DFT results

- wurtzite GaN, nearest-neighbor As_N–Vac_N pair, charge +3, atom: As with 4 Ga at 2.24 to 2.32 Å, part of the defect: HSE06 ΔSCF on r2SCAN geometries (remark: such values missed their lab check) core-level As 3d binding-energy shift (relative to As on Ga's site at charge +2) -3.63 eV
- zinc-blende GaAs, P_Ga, charge 0, atom: As with 1 P at 2.35 Å and 3 Ga at 2.48 to 2.50 Å, 2.4 Å from the defect: HSE06 ΔSCF on r2SCAN geometries (remark: such values missed their lab check; metastable, as the same atoms form a lower defect; one k-point can split like atoms by about 0.3 eV) core-level As 3d binding-energy shift (relative to the perfect crystal) 0.39 eV
- cubic BAs [F4̄3m], Si_B, charge +1, atom: As with 3 B at 2.06 Å and 1 Si at 2.28 Å, 2.3 Å from the defect: HSE06 ΔSCF on r2SCAN geometries (remark: such values missed their lab check) core-level As 3d binding-energy shift (relative to the perfect crystal) 0.62 eV
- diamond cubic Si [Fd3̄m], nearest-neighbor As_Si–Oᵢ pair, charge +1, atom: As with 4 Si at 2.38 to 2.43 Å and 1 O at 2.95 Å, part of the defect: r2SCAN ΔSCF (remark: such values missed their lab check; one k-point can split like atoms by about 0.3 eV) core-level As 3d binding-energy shift (relative to As on Si's site at charge +1) -0.14 eV, initial-state part of the As 3d shift (relative to As on Si's site at charge +1) -0.17 eV, final-state (screening) part of the As 3d shift (relative to As on Si's site at charge +1) 0.03 eV
- Al₂O₃ on In₀.₅Ga₀.₅As(001) with As termination, As atom (bonded to 2 Al at 2.47 to 2.51 Å, 1 In at 2.66 Å and 1 Ga at 2.70 Å; 0.6 Å into the In0.5Ga0.5As from the interface) in a stack: PBEsol ΔSCF on HSE06 geometries (remark: atoms' shifts narrowly missed their lab check; one small model of the interface; the alloy is an ordered stand-in) core-level As 3d binding-energy shift (relative to the mean line inside the In0.5Ga0.5As) 0.45 eV, initial-state part of the As 3d shift (relative to the mean line inside the In0.5Ga0.5As) 0.22 eV, final-state (screening) part of the As 3d shift (relative to the mean line inside the In0.5Ga0.5As) 0.23 eV
- CuAu-type In₀.₅Ga₀.₅As, O_As, In and Ga in alternate (001) planes (the real alloy is mostly random), charge +1, atom: As with 2 Ga at 2.41 to 2.49 Å and 2 In at 2.64 to 2.66 Å, 4.6 Å from the defect: HSE06 ΔSCF on r2SCAN geometries (remark: such values missed their lab check; one k-point can split like atoms by about 0.3 eV) core-level As 3d binding-energy shift (relative to the perfect crystal) 0.38 eV
- diamond-cubic Ge, nearest-neighbor Al_Ge–As_Ge pair, at the measured lattice, charge 0, atom: As with 1 Al at 2.48 Å and 3 Ge at 2.48 Å, part of the defect: HSE06 ΔSCF on r2SCAN geometries (remark: such values missed their lab check; one k-point can split like atoms by about 0.3 eV) core-level As 3d binding-energy shift (relative to As on Ge's site at charge +1) -0.49 eV